Within HSE, CsSrTmBr6 in P312 (remark: 4f levels left out) is found to have a calculated band gap of 6.04 eV.